First-principles data

(100)-oriented PdF₄ surface [Fdd2], film thickness 6.9 Å
functional: HISS
calculated lowest direct bandgap: 2.523 eV

(001)-oriented TiCoAl surface [Cmcm], film thickness 6.0 Å
functional: PBEsol
γ_surf: 2.2 J/m2

NbCo₃Al₂ [P4/mmm], point defect Ga_Al, 1 out of 8
functional: r²SCAN
substitutional energy: 0.6 eV

(010)-oriented HfZr₃Nb surface [P-1], film thickness 21.0 Å
functional: HSE06
electronic density of states near the Fermi level (within about 0.2 eV): 0.924 states/eV per atom